DFT results

formula & space group & system & functional & remark & result & observed \\
\hline
tetragonal IrK$_4$O$_4$(1 0 0) & I4/m & 11.7 Å slab & PW91 & - & net magnetic moment μ 0.33 μB/atom & - \\
trigonal AsIn$_3$Sb$_2$ & P3m1 & - & DFT-PBEsol & - & cell volume per atom 32.5 Å^3/atom & - \\
tetragonal CrNbP$_2$W$_2$ & P4mm & $\mathrm{Ti_{Nb}}$ defect, on 1 of 4 sublattice sites & DFT-PBE & - & unit-cell parameter a 3.181 Å; c 8.626 Å; lattice volume change on a per-atom basis -0.442 % & - \\
full-Heusler Co$_2$SiV(1 1 0) & - & 8.0 Å slab & DFT-PBE & - & specific surface energy 1.86 J/m² & - \\
CGaMo$_2$ MAX phase & - & neutral $\mathrm{Mo_{Ga}}$ defect, pure-element reservoirs, 32-atom supercell & DFT (LDA) & doubtful: it includes the strain energy of another functional's geometry & E$_{form}$ 1.79 eV & - \\
monoclinic Pt$_4$Si$_4$TiZr$_3$ & Pm & $\mathrm{Ni_{Pt}}$ defect (site 4 of 4), on 1 of 8 sublattice sites & DFT-r2SCAN & doubtful: the average over energy may be far from the value at the Fermi level itself, and can even change the other way & density of states within about 0.4 eV of the Fermi energy 0.311 states/eV per atom & - \\
ZrSiC2 & P3m1 & As substituting for C (site 2 of 6), 1 in 24 & DFT-PBEsol & - & unit-cell parameter a 3.323 Å; c 16.91 Å; mean distance between the dopant and its 4 nearest neighbours 2.289 Å; lattice volume change on a per-atom basis 2.729 % & - \\
orthorhombic Mo$_2$NbS$_8$W & Pmm2 & - & rev-vdW-DF2 & - & density of states within about 0.4 eV of the Fermi energy 0.302 states/eV per atom & - \\
Ti2FeCo & P4/mmm & - & SevenNet-l3i5 (machine-learned potential) & - & elastic stiffness constant C$_{44}$ 34.26 GPa; polycrystalline Poisson's ratio ν (Hill average) 0.390 & - \\
orthorhombic AsTeTi & Immm & - & DFT (LDA) & doubtful & density of states within about 0.2 eV of the Fermi energy 0.147 states/eV per atom & - \\
monoclinic Al$_6$As$_3$P$_2$Sb(0 1 0) & Cm & 18.2 Å slab & SCAN & doubtful: it includes the strain energy of another functional's geometry & specific surface energy 0.80 J/m² & - \\
rhombohedral AuSbTe$_2$(11$\bar{2}$0) & R3m & 4.2 Å slab & DFT-PBEsol & - & average distance from each atom to its closest neighbor 2.672 Å; film thickness (nucleus to nucleus) 2.382 Å; separation of the closest pair of atoms 2.621 Å & - \\
orthorhombic Ge$_2$N$_2$O(1 1 0) & Imm2 & 5.9 Å slab & HSE06@PBE & - & theoretical direct band gap 2.966 eV & - \\
orthorhombic GeC (germanium carbide) & Imm2 & - & PET-MAD-S 1.6 (machine-learned potential) & doubtful: it includes the strain energy of another functional's geometry & formation enthalpy 0.80 eV atom⁻¹ & - \\
AuPdSn2 & P-3m1 & (11-20) surface, 4.2 Å film & r2SCAN+SOC & doubtful & density of states within about 0.2 eV of the Fermi energy 0.361 states/eV per atom & - \\
rutile magnesium fluoride & P4$_2$/mnm & - & DFT-r2SCAN & - & unit-cell parameter a 4.622 Å; c 3.046 Å; crystallographic density D$_x$ 3.180 g cm⁻³; average distance from each atom to its closest neighbor 1.980 Å; mean nearest-neighbour (NN) distance of magnesium for a coordination number of 6 1.990 Å & a = 4.62 Å (tP6), density = 3.15 g/cm³ (sellaite, given as specific gravity) \\
monoclinic InLa$_2$O$_6$Sc(0 1 0) & P2$_1$/c & 5.7 Å slab & DFT-PBE & - & theoretical direct band gap 2.716 eV & - \\
CdSnO3 & R32 & - & DFT-HSE06 & - & theoretical largest energy gap near the Fermi level 2.064 eV; theoretical E$_{LUMO}$ − E$_{HOMO}$ 2.064 eV & CdSnO3 (perovskite): band gap = 3.0 eV \\
monoclinic GeNiRuSi(0 0 1) & P2$_1$ & 13.9 Å slab & DFT-PBEsol & - & specific surface energy 2.25 J/m² & - \\
rhombohedral C$_3$Ge$_2$Si$_4$Sn(11$\bar{2}$0) & R3m & 5.3 Å slab & WC & - & electron work function 4.43 eV & - \\
fcc copper(1 1 0) & - & 6.3 Å slab & DFT-PBE & - & electron work function 4.34 eV & work function = 4.48 eV (fcc, single crystal, (110) face, photoemission) \\
rhombohedral O$_6$Sn$_2$TiZr & R3m & - & MACE-MPA-0 (machine-learned potential) & - & elastic stiffness constant C$_{44}$ 11.92 GPa; ω$_{max}$(Γ) of the simulation cell 728.7 1/cm; polycrystalline Poisson's ratio ν (Hill average) 0.404; polycrystalline longitudinal sound velocity 4.763 km s⁻¹; shear sound speed (polycrystalline) 1.915 km s⁻¹; Debye temperature from elastic wave velocities 265.7 K & - \\
rhombohedral Al$_2$O$_3$ (alumina) & R$\bar{3}$ & neutral $\mathrm{V_{Al}}$ defect (site 2 of 3), simulation box of 40 atoms & SCAN & - & net spin magnetic moment per cell 3 μ_B; maximum local spin moment 0.299 μ_B & - \\
monoclinic Ge$_6$SeTe$_5$ & Cm & neutral $\mathrm{V_{Ge}}$ defect (site 2 of 6), simulation box of 36 atoms & DFT-r2SCAN & - & theoretical largest energy gap near the Fermi level 0.580 eV; theoretical E$_{LUMO}$ − E$_{HOMO}$ 0.000 eV & - \\
monoclinic Mo$_2$S$_2$SeTe & Cm & atomically thin sheet, 2 layers thick & HSE06@PBE & doubtful & ionization energy 3.97 eV & - \\
BiSbTe$_3$ & - & neutral $\mathrm{Te_{Bi}}$ defect in a sheet, simulation box of 35 atoms & DFT-PBE & doubtful & net spin magnetic moment per cell 0.493 μ_B; maximum local spin moment 0.069 μ_B & - \\
monoclinic Al$_2$As$_8$Ga$_5$In & Cm & - & DFT-r2SCAN & - & crystallographic density D$_x$ 4.944 g cm⁻³; average distance from each atom to its closest neighbor 2.461 Å; unit-cell parameter a 13.42 Å; lattice parameter b 4.048 Å; c 14.03 Å; interaxial angle β in the conventional cell 100.0 deg & - \\
monoclinic Rh$_3$Te$_4$(0 0 1) & C2/m & 11.8 Å slab & AM05 & - & electron work function 4.58 eV & - \\
L12 FePt$_3$(1 1 1) & - & 8.9 Å slab & DFT-PBEsol & not the ground state & average distance from each atom to its closest neighbor 2.652 Å; film thickness (nucleus to nucleus) 6.656 Å; separation of the closest pair of atoms 2.626 Å & - \\
GeSb2Se4 & R3m & - & DFT (LDA) & - & cell volume per atom 25.0 Å^3/atom & - \\
rhombohedral AgBi$_2$CoY$_2$ & R3m & - & DFT-PBE & - & theoretical E$_{LUMO}$ − E$_{HOMO}$ 0.120 eV & - \\
Cs2PdCl4 & P4/mmm & neutral Cl vacancy, 28-atom cell & DFT-PBE & - & net spin magnetic moment per cell 1 μ_B; maximum local spin moment 0.611 μ_B & - \\